ScIn$_2$Al$_3$N$_6$ [P31m] was studied in BLYP (remark: doubtful: it includes the strain energy of another functional's geometry), where its mixing energy relative to InAlN$_2$ and ScAlN$_2$ in the P3m1 structure equals -2.762 meV per atom.